Relaxed structures from a DFT study of interstitial H near the interface of HfO2 on Ge(001)

They can include metastable forms and reference structures, such as a clean host or a free molecule. Learned potentials proposed many of the starting structures, and made any amorphous part.

A periodic cell (Ge176H9Hf74O172, charge +1), relaxed in HSE06:
431
Lattice="11.3521 11.3521 0 -11.3521 11.3521 0 -0.0988 -0.4446 27.7928" pbc="T T T"
Ge -0.272 8.825 0.426
Ge -0.272 20.212 0.404
Ge 0.451 2.502 0.491
Ge -3.16 5.554 0.516
Ge -5.463 7.982 0.487
Ge 0.41 13.815 0.488
Ge -3.161 16.929 0.484
Ge 3.364 5.038 0.648
Ge 6.026 8.072 0.578
Ge -8.632 11.418 0.594
Ge 2.705 11.408 0.593
Ge -2.585 11.348 0.659
Ge 8.792 11.408 0.668
Ge -6.196 14.62 0.66
Ge 5.15 14.626 0.667
Ge 3.349 16.393 0.674
Ge -1.495 18.429 1.648
Ge -1.506 7.057 1.668
Ge -4.25 9.815 1.714
Ge 7.198 9.875 1.828
Ge 4.246 6.978 1.878
Ge 1.308 9.937 1.949
Ge 4.239 12.746 1.921
Ge -7.111 12.754 1.932
Ge 1.508 15.455 1.946
Ge 1.323 21.287 1.94
Ge 1.532 4.133 1.964
Ge -1.24 12.767 2.047
Ge -4.372 15.512 2.018
Ge 6.978 15.492 2.043
Ge 4.255 18.278 1.958
Ge -1.206 1.454 2.055
Ge -0.031 5.638 3.15
Ge -0.032 16.983 3.136
Ge -2.845 8.437 3.245
Ge 2.8 8.457 3.24
Ge -5.656 11.25 3.204
Ge 5.689 11.271 3.235
Ge 2.796 19.791 3.248
Ge -2.824 14.139 3.333
Ge -2.783 19.784 3.293
Ge -2.817 2.785 3.351
Ge 5.678 5.669 3.423
Ge -5.678 5.623 3.472
Ge -11.306 11.293 3.498
Ge 0.024 11.286 3.506
Ge 2.82 14.042 3.451
Ge -8.518 14.059 3.457
Ge 1.393 7.005 4.646
Ge 1.384 18.35 4.65
Ge -1.407 4.259 4.709
Ge -7.099 9.862 4.668
Ge 4.254 9.863 4.679
Ge -4.239 12.644 4.68
Ge 7.123 12.649 4.705
Ge -1.412 15.609 4.697
Ge -4.237 7.075 4.775
Ge 7.12 7.081 4.774
Ge -1.461 9.822 4.756
Ge -7.093 15.541 4.782
Ge 4.245 15.506 4.803
Ge -1.42 21.19 4.785
Ge -9.905 12.695 4.901
Ge 1.436 12.685 4.901
Ge 2.803 5.613 6.124
Ge -0.003 8.401 6.123
Ge -5.641 14.088 6.124
Ge 5.706 14.076 6.147
Ge 2.796 16.955 6.126
Ge 0.013 19.748 6.142
Ge -0.019 2.815 6.185
Ge -2.82 5.645 6.173
Ge -5.695 8.473 6.154
Ge 5.662 8.476 6.159
Ge -8.46 11.243 6.209
Ge 2.884 11.241 6.214
Ge -2.86 11.267 6.156
Ge 8.501 11.264 6.169
Ge -0.024 14.167 6.181
Ge -2.821 16.992 6.169
Ge -7.138 7.025 7.541
Ge 4.217 7.029 7.544
Ge -4.245 15.525 7.546
Ge -1.443 1.356 7.574
Ge -4.246 4.175 7.55
Ge 1.425 4.219 7.59
Ge -1.398 7.031 7.607
Ge -9.926 9.81 7.567
Ge 1.411 9.808 7.56
Ge -4.267 9.874 7.586
Ge 7.089 9.872 7.594
Ge -7.042 12.697 7.592
Ge -1.449 12.706 7.566
Ge 4.306 12.684 7.606
Ge 1.418 15.567 7.593
Ge -1.402 18.381 7.609
Ge -5.71 5.589 8.94
Ge 5.644 5.588 8.938
Ge -0.009 -0.103 8.954
Ge -2.835 2.79 9.004
Ge 2.859 2.777 8.978
Ge 0.011 5.61 9.023
Ge -8.543 8.404 9.013
Ge 2.803 8.407 9.009
Ge -2.821 8.479 9.005
Ge 8.531 8.474 9.011
Ge -5.653 11.273 9.027
Ge -0.015 11.251 8.951
Ge 5.698 11.266 9.037
Ge -2.835 14.141 9.001
Ge 2.856 14.127 8.981
Ge 0.006 16.959 9.026
Ge 1.416 1.323 10.326
Ge -4.279 7.018 10.32
Ge 7.071 7.016 10.323
Ge 1.411 12.675 10.327
Ge -1.374 4.169 10.427
Ge 4.244 4.211 10.435
Ge -7.114 9.837 10.381
Ge 4.232 9.833 10.385
Ge -4.231 12.709 10.417
Ge 7.121 12.708 10.42
Ge -1.377 15.519 10.43
Ge 4.243 15.561 10.437
Ge 1.376 7.031 10.478
Ge -1.396 9.881 10.476
Ge 9.958 9.88 10.477
Ge 1.375 18.382 10.478
Ge -2.814 5.672 11.732
Ge -2.818 17.022 11.734
Ge 0.041 2.677 11.815
Ge -5.713 8.382 11.759
Ge 5.635 8.377 11.761
Ge -8.549 11.268 11.753
Ge 2.799 11.27 11.755
Ge 0.039 14.028 11.818
Ge -5.671 14.106 11.813
Ge 5.681 14.105 11.816
Ge 2.753 5.573 11.883
Ge -2.774 11.371 11.88
Ge 8.578 11.369 11.882
Ge 2.752 16.925 11.884
Ge 0.005 8.464 11.966
Ge 0.004 19.813 11.967
Ge -4.066 4.088 13.103
Ge -4.299 9.907 13.072
Ge 7.05 9.905 13.072
Ge -4.072 15.441 13.106
Ge -7.15 6.982 13.24
Ge 4.198 6.981 13.243
Ge -7.188 12.719 13.163
Ge 4.163 12.718 13.167
Ge 1.331 4.138 13.301
Ge -1.454 7.003 13.338
Ge -9.88 9.923 13.329
Ge 1.471 9.926 13.333
Ge 1.331 15.489 13.302
Ge -1.457 18.352 13.34
Ge -1.314 1.347 13.407
Ge -1.315 12.697 13.41
Ge -5.436 5.639 14.291
Ge -5.443 16.989 14.297
Ge -5.855 11.164 14.431
Ge 5.497 11.163 14.435
Ge -0.54 5.091 14.527
Ge -3.159 8.359 14.546
Ge 8.187 8.354 14.546
Ge -0.542 16.441 14.526
Ge -2.252 3.294 14.586
Ge -8.181 8.73 14.636
Ge 3.172 8.734 14.636
Ge -2.256 14.646 14.582
Ge 2.613 2.531 14.684
O -4.569 7.212 14.693
O 6.774 7.21 14.699
Ge 2.612 13.883 14.687
Ge 0.258 0.075 14.895
Ge 0.256 11.428 14.904
O -6.996 10.008 15.217
O 4.362 10.003 15.225
O 1.473 1.324 15.509
O 1.472 12.678 15.513
H -5.04 11.817 15.563
H 6.313 11.819 15.563
O -5.484 5.186 15.996
H -0.094 5.349 15.954
O -5.492 16.537 16.003
H -0.1 16.696 15.955
O -7.858 14.181 16.139
O 3.494 14.183 16.141
O 2.575 8.441 16.23
O 2.578 19.795 16.234
O -2.695 3.015 16.275
O -3.357 8.799 16.251
O 7.987 8.795 16.252
O -0.463 10.768 16.327
O 10.889 10.76 16.314
O -2.702 14.368 16.27
O 2.987 5.617 16.376
O 2.987 16.974 16.381
O -2.898 5.929 16.679
O -2.904 17.283 16.679
Hf -4.787 7.102 16.845
Hf 6.559 7.101 16.853
O 0 7.891 17.027
O -0.006 19.241 17.014
O -6.391 8.084 17.153
O 4.951 8.076 17.17
O -7.05 11.883 17.335
O 4.303 11.883 17.343
Hf 1.809 6.889 17.433
Hf 1.8 18.24 17.434
Hf -3.895 4.17 17.455
O -9.294 10.636 17.54
O 2.064 10.637 17.54
O -3.292 11.831 17.5
O 8.053 11.838 17.494
O -5.603 14.368 17.507
O 5.746 14.37 17.509
Hf -3.893 15.521 17.457
Hf 3.946 4.379 17.566
Hf -7.35 9.806 17.551
Hf 4.003 9.803 17.567
Hf 3.942 15.732 17.569
Hf -8.96 12.65 17.702
Hf 2.396 12.651 17.709
O 0.233 5.627 17.924
O 0.227 16.977 17.92
Hf 0.23 9.692 18.042
Hf -5.166 12.445 17.963
Hf 6.183 12.447 17.971
Hf 0.221 21.041 18.034
O 2.17 3.315 18.124
O 2.165 14.668 18.123
Hf -1.548 6.695 18.186
Hf -3.205 9.8 18.159
Hf 8.142 9.803 18.151
O -5.274 10.277 18.212
O 6.081 10.276 18.21
Hf -1.551 18.047 18.183
O -5.551 5.619 18.347
O 5.802 5.616 18.356
Hf -1.655 1.536 18.517
O -3.787 7.699 18.524
O 7.554 7.701 18.533
Hf -1.648 12.88 18.524
O 0.465 1.198 18.567
O 0.469 12.543 18.573
O -1.525 8.6 18.816
O 9.832 10.878 18.831
O -1.529 19.953 18.806
O 2.769 5.663 18.906
O 1.853 8.313 18.9
O -1.518 10.873 18.856
O 2.756 17.012 18.912
O 1.817 19.662 18.906
O -0.932 3.46 18.971
O -3.071 5.24 18.965
O -3.346 14.049 18.961
O 8 14.052 18.963
O -0.926 14.806 18.969
O -3.067 16.592 18.964
Hf 0.865 4.256 19.295
Hf 0.866 15.613 19.299
O -7.431 9.855 19.567
O 3.943 9.861 19.585
O -8.503 12.46 19.742
O 2.858 12.469 19.747
Hf -4.609 6.426 19.922
O -5.635 12.314 19.857
O 5.726 12.312 19.869
O -7.135 15.11 19.867
O 4.216 15.113 19.865
Hf -4.608 17.776 19.931
O -3.631 10.176 20.135
O 0.587 10.204 20.056
O 7.733 10.169 20.129
O 0.546 21.555 20.063
O -1.15 6.111 20.182
O -1.145 17.465 20.177
Hf -2.326 4.014 20.464
O -5.407 8.154 20.524
Hf -2.32 15.361 20.459
Hf 0.971 0.844 20.637
O -1.323 1.353 20.594
O 5.944 8.143 20.56
Hf -5.641 10.229 20.557
Hf 5.733 10.227 20.583
Hf 0.977 12.198 20.645
O -1.312 12.705 20.604
O 1.218 2.859 20.831
Hf -8.961 9.087 20.751
Hf 2.405 9.09 20.75
O 1.232 14.219 20.828
Hf 3.375 5.432 20.855
Hf 9.565 10.406 20.946
Hf -6.961 13.428 20.877
Hf 4.402 13.437 20.882
Hf 3.372 16.779 20.861
O 1.217 5.43 21.016
Hf -1.81 10.4 20.968
O 1.214 16.787 21.031
O -3.549 5.418 21.327
O -3.548 16.757 21.321
O 3.32 18.702 21.344
O 3.327 7.349 21.381
O -6.016 5.781 21.471
O 5.336 5.773 21.488
O -0.927 3.89 21.913
Hf -0.392 6.742 21.929
O -1.816 8.579 21.909
O -0.925 15.236 21.911
Hf -0.381 18.098 21.922
O -1.812 19.943 21.892
O -7.192 9.542 22.031
O -9.354 10.829 21.983
O 2.012 10.835 21.984
O -3.31 14.353 22.048
O -3.315 3.008 22.059
O 0.885 8.313 22.124
O 4.17 9.541 22.052
O -5.93 11.654 22.22
O 5.426 11.665 22.23
O 0.883 19.676 22.152
O -0.453 11.219 22.347
Hf -6.204 7.754 22.404
Hf 5.149 7.759 22.433
O 10.897 11.245 22.353
O -2.989 11.489 22.379
O 8.358 11.477 22.361
O 3.018 4.372 22.521
O -8.153 13.086 22.47
O 3.212 13.098 22.472
O -6.028 14.456 22.472
O 5.316 14.498 22.477
O 3.013 15.741 22.547
Hf 0.989 3.883 22.623
Hf 0.99 15.231 22.628
Hf -1.695 1.844 22.738
O -4.607 9.199 22.747
O 6.743 9.231 22.741
Hf -1.695 13.188 22.737
Hf -4.612 15.818 22.747
Hf -4.61 4.493 22.767
O 6.78 6.711 23.347
Hf -7.715 11.217 23.283
Hf 3.648 11.234 23.281
O -1.83 17.813 23.323
O 0.327 2.064 23.42
O -1.827 6.431 23.351
O -4.6 6.68 23.377
Hf 0.581 9.875 23.422
O 0.35 13.391 23.387
Hf 0.583 21.251 23.445
O 0.627 5.717 23.523
O 0.579 17.046 23.545
Hf -2.974 8.194 23.646
Hf 8.395 8.225 23.622
Hf -4.56 11.142 23.735
Hf 6.815 11.183 23.735
Hf -7.504 14.543 23.945
Hf 3.848 14.547 23.967
O -6.754 7.494 24.335
O 2.43 9.85 24.274
O -8.939 9.891 24.315
O -1.817 3.394 24.434
O -1.015 9.044 24.428
O -1.79 14.74 24.434
O -1.069 20.457 24.416
O 4.684 7.496 24.45
O -6.364 10.429 24.618
O 4.985 10.429 24.631
O -1.983 12.313 24.628
O 9.185 12.327 24.603
O 1.872 3.694 24.657
O -3.973 4.521 24.733
O 4.958 4.705 24.679
O 6.647 12.993 24.745
O 1.862 15.032 24.675
O -3.927 15.947 24.674
O 4.893 16.076 24.746
O -4.546 12.955 24.765
O -3.364 9.886 24.89
O 3.088 12.733 24.902
O -8.238 12.758 24.908
O 7.904 9.864 24.956
Hf -1.929 16.724 25.016
Hf -1.982 5.376 25.062
O -11.105 11.232 25.135
O 0.32 11.173 25.129
Hf 1.14 1.725 25.245
Hf 6.189 6.247 25.236
Hf 1.117 13.058 25.228
Hf -5.281 6.304 25.289
Hf 1.446 5.712 25.436
Hf 1.455 17.076 25.448
O -3.188 18.353 25.448
O -3.235 6.988 25.456
Hf 3.628 8.915 25.523
Hf -7.686 8.876 25.556
Hf -1.614 10.601 25.59
Hf 9.676 10.657 25.589
Hf 8.187 13.835 25.608
O 2.226 7.496 25.694
Hf -3.012 13.729 25.673
O 2.173 18.879 25.668
O -0.352 5.737 26.154
O -0.343 17.084 26.173
H 6.277 8.921 26.364
O -6.122 7.814 26.649
O -0.118 2.496 26.666
O 5.622 8.262 26.659
O -0.199 13.772 26.659
O -2.731 4.132 26.948
O 2.63 4.934 26.883
H 0.315 8.017 26.913
O -2.741 15.506 26.919
O 2.613 16.324 26.917
H 0.299 19.403 26.882
O -2.817 11.921 26.997
O 8.48 11.946 27
H -5.837 13.791 27.033
H 5.519 13.792 27.043
O -7.964 9.941 27.244
O 3.363 9.907 27.246
O -4.646 6.077 27.619
O -1.485 9.753 27.589
O 9.856 9.791 27.58
O -9.765 12.239 27.591
O 1.579 12.233 27.589
O -4.674 17.491 27.588

A periodic cell (Ge176H9Hf74O172, net moment 1 μB), relaxed in HSE06:
431
Lattice="11.3521 11.3521 0 -11.3521 11.3521 0 -0.0988 -0.4446 27.7928" pbc="T T T"
Ge -3.203 16.827 0.448
Ge -0.305 20.181 0.436
Ge 0.418 2.516 0.524
Ge -5.52 7.935 0.523
Ge -0.225 8.7 0.508
Ge 0.339 13.707 0.478
Ge -3.24 5.508 0.596
Ge 2.66 11.323 0.632
Ge -8.692 11.404 0.614
Ge 3.257 16.322 0.604
Ge 3.343 5.055 0.69
Ge -2.524 11.209 0.681
Ge 8.762 11.377 0.734
Ge -6.253 14.603 0.661
Ge 5.08 14.578 0.673
H 5.155 7.973 1.183
Ge -1.582 18.398 1.628
Ge -1.542 6.992 1.72
Ge -4.275 9.762 1.716
Ge 7.03 9.845 1.652
Ge 4.257 6.971 1.929
Ge -7.151 12.733 1.934
Ge 4.173 12.709 1.942
Ge 1.421 15.417 1.902
Ge 4.154 18.225 1.924
Ge 1.525 4.126 2
Ge 1.315 9.849 2.026
Ge -4.415 15.459 2.015
Ge 1.271 21.278 1.967
Ge -1.227 1.453 2.073
Ge -1.278 12.705 2.081
Ge 6.889 15.436 2.086
Ge -0.092 16.969 3.105
Ge -0.062 5.592 3.195
Ge 8.444 8.459 3.186
Ge -5.684 11.226 3.19
Ge 5.665 11.265 3.23
Ge 2.749 19.769 3.243
Ge -2.882 8.402 3.266
Ge 2.784 8.372 3.308
Ge -2.866 14.097 3.334
Ge 5.657 5.634 3.429
Ge 2.744 14.029 3.431
Ge 8.492 14.108 3.375
Ge 0.011 11.242 3.529
Ge -11.353 11.286 3.522
Ge -8.551 14.022 3.477
Ge 5.584 16.954 3.47
Ge 1.327 18.331 4.634
Ge -1.454 4.233 4.731
Ge 1.347 6.972 4.691
Ge 7.095 7.084 4.742
Ge -7.129 9.837 4.656
Ge 9.842 9.812 4.732
Ge 4.228 9.858 4.678
Ge -4.281 12.619 4.682
Ge 7.065 12.642 4.724
Ge -1.448 15.591 4.678
Ge -4.301 7.047 4.77
Ge -1.499 9.8 4.767
Ge -7.116 15.512 4.779
Ge 4.169 15.488 4.805
Ge -9.937 12.671 4.922
Ge 1.4 12.674 4.911
Ge 2.779 5.579 6.127
Ge -0.042 8.389 6.135
Ge 5.64 8.469 6.143
Ge -5.673 14.069 6.124
Ge -2.848 16.995 6.143
Ge 2.743 16.958 6.127
Ge -0.047 19.748 6.108
Ge -0.05 2.799 6.195
Ge -2.866 5.638 6.174
Ge -5.732 8.463 6.157
Ge -8.48 11.222 6.21
Ge 2.862 11.236 6.211
Ge -2.894 11.257 6.154
Ge 8.464 11.252 6.156
Ge 5.66 14.087 6.152
Ge -0.061 14.166 6.176
Ge 4.195 7.018 7.516
Ge 1.377 9.813 7.546
Ge -4.272 15.525 7.523
Ge 4.171 18.376 7.543
Ge 1.385 21.148 7.548
Ge -1.476 1.341 7.568
Ge -4.291 4.185 7.557
Ge 1.399 4.203 7.593
Ge -1.442 7.031 7.604
Ge -4.298 9.869 7.583
Ge 7.067 9.862 7.582
Ge -7.061 12.68 7.594
Ge -1.484 12.709 7.556
Ge 4.272 12.688 7.605
Ge 1.373 15.574 7.595
Ge -1.43 18.377 7.597
Ge -0.03 -0.105 8.945
Ge -5.739 5.608 8.949
Ge 5.622 5.59 8.914
Ge -0.041 11.263 8.934
Ge -2.859 2.795 8.987
Ge 2.841 2.766 8.97
Ge -0.017 5.617 9.004
Ge -8.576 8.414 9.017
Ge 2.777 8.397 8.964
Ge -2.842 8.491 9.001
Ge 8.513 8.476 9.002
Ge -5.667 11.273 9.034
Ge 5.683 11.267 9.014
Ge 2.83 14.147 8.972
Ge -2.86 14.155 8.987
Ge -0.021 16.979 9.036
Ge 1.403 1.318 10.317
Ge -4.298 7.044 10.315
Ge 7.045 7.021 10.302
Ge 4.208 9.819 10.325
Ge 1.38 12.697 10.3
Ge -1.396 4.185 10.406
Ge 4.227 4.214 10.409
Ge 1.359 7.041 10.448
Ge -7.132 9.846 10.387
Ge -4.229 12.713 10.413
Ge 7.097 12.719 10.397
Ge -1.421 15.543 10.425
Ge 4.215 15.579 10.44
Ge -1.411 9.898 10.464
Ge 9.943 9.88 10.47
Ge 1.354 18.4 10.497
Ge -2.833 5.693 11.712
Ge 5.595 8.377 11.722
Ge 2.796 11.272 11.67
Ge -2.861 17.049 11.742
Ge 0.039 2.705 11.779
Ge 2.733 5.581 11.847
Ge -5.705 8.413 11.767
Ge -8.561 11.283 11.763
Ge -5.679 14.121 11.781
Ge 0.02 14.069 11.788
Ge 5.657 14.108 11.797
Ge 0.007 8.487 11.938
Ge -2.755 11.394 11.892
Ge 8.556 11.38 11.85
Ge 2.755 16.965 11.901
Ge -0.014 19.843 11.992
Ge 6.988 9.933 13.014
Ge -4.107 4.12 13.072
Ge -4.294 9.95 13.089
Ge -7.171 12.745 13.143
Ge 4.13 12.695 13.103
Ge -4.109 15.452 13.102
Ge 4.176 6.973 13.217
Ge -1.339 1.397 13.342
Ge 1.334 4.155 13.285
Ge -7.141 7.04 13.257
Ge -1.443 7.022 13.303
Ge 1.489 9.972 13.271
Ge 1.312 15.515 13.274
Ge -9.878 9.953 13.361
Ge -1.279 12.737 13.414
Ge -1.513 18.4 13.352
Ge -5.436 5.679 14.299
Ge -5.507 16.956 14.326
Ge 5.456 11.17 14.42
Ge -2.285 3.328 14.524
Ge -0.551 5.105 14.495
Ge -3.109 8.397 14.527
Ge 8.052 8.387 14.519
Ge -5.823 11.238 14.454
Ge -0.558 16.48 14.498
Ge 3.142 8.74 14.584
Ge 2.655 13.929 14.604
Ge -2.269 14.681 14.551
Ge 2.657 2.574 14.675
O -4.478 7.206 14.711
O 6.708 7.17 14.68
Ge -8.103 8.829 14.651
Ge 0.264 0.208 14.826
Ge 0.38 11.511 14.877
O 4.35 9.982 15.237
O -6.967 10.115 15.243
O 1.504 1.393 15.479
H 6.258 11.863 15.534
H -5.03 11.933 15.572
O 1.597 12.736 15.555
O 3.828 14.515 15.699
H -0.092 5.356 15.916
H -0.103 16.758 15.925
O -5.416 5.225 16.011
O 7.598 8.921 16.148
O -5.526 16.564 16.055
O -2.755 3.036 16.191
O -8.588 8.431 16.238
O 2.513 8.383 16.15
O -7.801 14.13 16.156
O -2.741 14.438 16.228
O 3.01 5.538 16.345
O -3.222 8.82 16.257
O -0.316 10.756 16.259
O 10.866 10.993 16.269
O 3.151 17.082 16.288
O -2.787 5.922 16.705
O -2.926 17.378 16.675
Hf -4.631 7.095 16.854
Hf 6.548 7.152 16.861
O -0.029 7.839 17.026
O -6.109 8.253 17.124
O 4.843 7.967 17.292
Hf 4.076 15.721 17.343
Hf 1.88 6.828 17.401
O -9.214 10.65 17.427
O 4.261 12.01 17.399
Hf -3.841 4.162 17.461
Hf 4.071 9.786 17.53
O 2.113 10.572 17.531
O -6.95 11.908 17.522
O -3.244 11.867 17.536
O 5.793 14.382 17.47
Hf -3.825 15.607 17.479
Hf 2.128 18.294 17.521
O 0.461 19.406 17.468
Hf 3.995 4.34 17.565
O 8.113 11.872 17.594
O -5.549 14.415 17.552
O -1.643 20.192 17.641
Hf -8.846 12.623 17.683
Hf -7.29 9.736 17.782
O 0.316 5.567 17.901
O 6.038 10.35 17.89
Hf 2.371 12.542 17.914
O 2.308 14.586 17.863
O 0.354 17.032 17.874
Hf 0.325 9.63 17.955
Hf 6.176 12.478 18.021
Hf 0.19 21.336 17.964
O 2.194 3.267 18.147
Hf -3.242 9.838 18.133
Hf 8.069 9.857 18.091
Hf -5.075 12.536 18.125
Hf -1.374 18.238 18.051
Hf -1.441 6.617 18.229
O -5.44 5.664 18.345
O -5.141 10.351 18.381
O -5.397 16.969 18.42
O 7.588 7.789 18.545
O 0.444 1.006 18.598
O -3.581 7.716 18.553
Hf -1.593 12.82 18.56
Hf -1.673 1.473 18.666
O -1.416 10.722 18.679
O 0.459 12.54 18.667
O -8.458 8.269 18.844
O 2.911 16.843 18.825
O -0.917 3.375 18.921
O 2.868 5.634 18.881
O 1.904 8.278 18.857
O -3.33 14.046 18.935
O -0.873 14.801 18.87
O -3.003 5.22 18.987
O 7.96 14.064 18.95
O -2.836 16.638 18.979
Hf 0.996 15.554 19.086
O -1.141 8.386 19.191
O 9.838 10.76 19.159
Hf 0.863 4.191 19.309
O 3.982 9.851 19.578
O -10.33 10.065 19.841
O -7.178 10.12 19.82
O -8.456 12.476 19.763
O 5.684 12.233 19.912
O 2.799 12.393 19.904
O -7.086 15.033 19.91
Hf -4.474 17.848 19.943
Hf -4.513 6.442 19.951
O 0.661 10.234 20.016
O 4.264 14.996 19.967
O -1.075 18.361 19.983
O 7.558 10.209 20.078
O -5.427 12.365 20.057
O -1.017 5.817 20.17
O -3.343 10.084 20.2
Hf -2.28 15.269 20.394
Hf -2.291 3.964 20.476
O 5.946 8.146 20.585
O -5.31 8.163 20.586
Hf -10.276 12.046 20.613
O -1.359 12.831 20.608
O -1.623 1.537 20.689
Hf 2.404 9.057 20.698
Hf -1.423 9.716 20.706
Hf 5.642 10.227 20.743
O 1.174 14.27 20.709
O 1.098 2.724 20.839
Hf 3.435 5.367 20.842
Hf -8.707 9.063 20.754
Hf -5.368 10.259 20.807
Hf 3.419 16.709 20.811
O 1.29 16.806 20.81
Hf 0.915 12.246 20.86
O 1.314 5.29 21.008
Hf -6.92 13.37 20.963
Hf 4.405 13.37 21.012
Hf 9.218 10.567 21.175
O 3.31 7.309 21.304
O -3.456 16.743 21.291
O -3.482 5.417 21.352
O -5.958 5.726 21.44
O 3.378 18.618 21.408
O 5.395 5.746 21.492
O -0.888 15.954 21.646
O -1.941 8.171 21.898
Hf -0.474 18.134 21.855
O -0.921 3.969 22.021
Hf -0.456 6.506 21.991
O 0.726 8.233 21.959
O -9.314 10.784 22.016
O -2.013 20.08 21.961
O -3.357 3.057 22.115
O 4.08 9.518 22.063
O 1.888 10.777 22.096
O -3.188 14.361 22.058
O 0.849 19.669 22.099
O -7.155 9.47 22.186
O -0.657 10.894 22.243
O 10.932 11.213 22.162
O 5.293 11.674 22.346
Hf -6.196 7.69 22.44
Hf 5.078 7.72 22.417
O -5.98 11.635 22.406
O 3.085 4.307 22.531
O -3.321 11.499 22.541
O 8.199 11.62 22.522
O -8.186 13.053 22.505
O 3.08 13.058 22.485
Hf 0.889 15.34 22.457
O 2.929 15.73 22.517
Hf 1.058 3.8 22.621
Hf -1.947 12.806 22.621
O -5.965 14.426 22.575
O 5.24 14.471 22.636
Hf -4.547 15.82 22.693
Hf -4.632 4.489 22.777
O -4.62 9.173 22.834
O 6.636 9.306 22.759
Hf -1.748 1.973 22.856
O 0.233 13.289 22.928
O -4.637 6.624 23.419
O 6.73 6.785 23.389
Hf 0.602 9.682 23.423
Hf -7.763 11.173 23.37
Hf 3.498 11.185 23.398
O -1.872 17.915 23.421
Hf 0.567 21.203 23.365
O 0.266 2.065 23.493
O 0.733 5.678 23.506
O -1.836 6.286 23.5
O 0.645 17.141 23.464
Hf -3.004 8.076 23.718
Hf 8.297 8.283 23.666
Hf 6.649 11.164 23.908
Hf -4.652 11.069 23.994
Hf -7.519 14.479 24.006
Hf 3.652 14.551 23.993
O 2.454 9.581 24.249
O 4.411 7.279 24.275
O -8.995 9.78 24.32
O -6.792 7.45 24.363
O -1.02 8.882 24.421
O -1.092 20.479 24.4
O -1.958 3.377 24.504
O -1.644 14.772 24.47
O 1.579 14.957 24.523
O -1.63 12.259 24.642
O -3.96 16.044 24.593
O 1.877 3.631 24.661
O 4.886 10.426 24.708
O 9.271 12.327 24.678
O -4.139 4.531 24.776
O -6.443 10.392 24.776
O 4.808 4.582 24.938
O -8.255 12.693 24.948
O 2.762 12.679 24.858
O 6.644 12.915 24.943
Hf 0.748 13.033 24.93
O 4.647 16.054 24.875
O -3.302 9.834 24.956
O 7.904 9.907 24.983
O 0.404 10.995 25.048
O -4.25 12.856 24.954
Hf -1.987 16.688 25.013
O -11.079 11.201 25.112
Hf -2.112 5.318 25.212
Hf 5.939 6.179 25.208
Hf 1.111 1.692 25.301
Hf -5.395 6.223 25.335
Hf 1.385 17.042 25.391
Hf 1.429 5.647 25.477
O -3.323 6.971 25.525
Hf 3.689 8.745 25.628
Hf -7.759 8.803 25.61
Hf -1.514 10.448 25.618
Hf 9.727 10.637 25.624
O -3.285 18.501 25.613
Hf -2.659 13.605 25.811
Hf 8.212 13.691 25.78
O 2.14 18.792 25.771
O 2.228 7.388 25.883
O -0.39 5.672 26.146
O -0.403 17.091 26.131
O 5.569 7.928 26.384
O -0.374 13.566 26.629
O -0.191 2.461 26.687
O -6.188 7.763 26.689
O 2.468 16.108 26.833
O -2.676 15.415 26.897
H 0.282 19.381 26.919
O -2.803 4.08 27.019
O 2.477 4.769 26.952
H 0.406 7.868 27.026
O -2.66 11.769 27
H -5.895 13.76 27.043
O 8.513 11.952 27.058
H 5.488 13.746 27.063
Ge 7.195 7.812 27.176
O 3.298 9.882 27.224
O -8.055 9.902 27.267
O -4.615 17.332 27.439
O -1.421 9.614 27.612
O 9.868 9.797 27.612
O -9.81 12.24 27.6
O -4.711 6.023 27.661
O 1.433 12.068 27.684
